r²SCAN predicts that tetragonal Ta4TiC5 [I4/mmm] has a formation energy from the elements of -0.78 eV per atom.